Simulation summary

| crystal | space group | case | theory | calculated band gap [eV] | lab value |
|---|---|---|---|---|---|
| TiIr | P4/mmm, no. 123 | applied [001]–[100] shear of +1.8% | r2SCAN | 0.0 | unstrained TiIr (phase not stated): band gap 0 eV (a metal, no gap) |
| Ag2HfSO6 | R3, no. 146 | - | LDA | 0.7 | - |
| IrRhSi2 | P21/m, no. 11 | ε_biax = +0.5% in the (010) plane | r2SCAN | 0.0 | - |
| Pb3SnSe3Te | Amm2 | -3% biaxial strain in the (001) plane | LDA | 0.0 | - |
| YSc2Pd3 | P4/mmm, no. 123 | +1.6% (001) biaxial strain, out-of-plane dimension fixed | vdW-DF-C09 | 0.0 | - |
| Ga4Al2AsSb5 | C2, no. 5 | +1% (001) biaxial strain, out-of-plane dimension fixed | M06-2X | 3.3 | - |
| beta-cristobalite silicon(IV) oxide | I-42d, no. 122 | - | revPBE0 | 8.5 | SiO2 (phase not stated): band gap 9.0 eV (indirect) |
| CoPt2Zn | P4mm, no. 99 | - | HSE06 | 0.0 | - |